Simulation summary

crystal  system  method  remark  result
amorphous In-Zn oxide (In:Zn = 2:1)  O atom (bonded to 4 In; 2.81 Å from the defect) at an O vacancy holding one H (charge +1; as H on metal; the missing O was bonded to 3 In and 1 Zn; nearest metals In at 1.9 Å, In at 2.3 Å, In at 2.3 Å, Zn at 2.7 Å and In at 3.3 Å)  DFT (r2SCAN)  such values missed their lab check; a learned potential made the glass; the sign means little, as η is near 1  C_Q(¹⁷O) 0.84 MHz; asymmetry ηQ of the quadrupole coupling tensor 0.93
amorphous In-Ga-Zn oxide (In:Ga:Zn = 3:1:1)  O atom (bonded to 4 Zn; 3.21 Å from the defect) at an O vacancy with one H 2.1 Å away (charge -1; as H on metal; the missing O was bonded to 1 In and 3 Zn; the metals nearest to the vacant site are Zn at 1.6 Å, Zn at 1.9 Å, In at 2.0 Å, Zn at 2.7 Å and Zn at 3.3 Å)  LAK on r²SCAN geometries  such values missed their lab check; a learned potential made the glass; it may ionize in a larger cell; metals trap two of the electrons, and in HSE06 such forms are almost never as stable as charge +1  C_Q(¹⁷O) 1.84 MHz
amorphous In-Ga-Zn oxide (In:Ga:Zn = 1:4:1)  O atom (bonded to 3 Ga; 3.06 Å from the defect) at an O vacancy holding one H (charge -1; as H on metal; the missing O was bonded to 1 In and 3 Ga; nearest metals Ga at 1.8 Å, Ga at 2.0 Å, In at 2.5 Å, Ga at 2.5 Å and Ga at 3.1 Å)  HSE06 on r²SCAN geometries  such values missed their lab check; a learned potential made the glass; metals trap two of the electrons, and in HSE06 such forms are almost never as stable as charge +1  C_Q(¹⁷O) 4.58 MHz
Ga2O3 in the amorphous state  O atom (bonded to 3 Ga at 1.84 to 2.13 Å) (the lower in coupling of 2 such), quenched structure 7, no defects  DFT (r2SCAN)  such values missed their lab check; a learned potential made the glass; the sign means little, as η is near 1  C_Q(¹⁷O) -5.12 MHz; asymmetry ηQ of the quadrupole coupling tensor 0.98